We ran r2SCAN+rVV10 on Bi₁₆Cu₄Ni₁₄Mg₅Li₆ (space group R-3m) and found that its volume per atom is 19.3 Å³/atom. We ran r²SCAN on a Be₂BPN₄(0 1 0) slab (space group Pc) and found that its surface energy is 1.42 J m-2.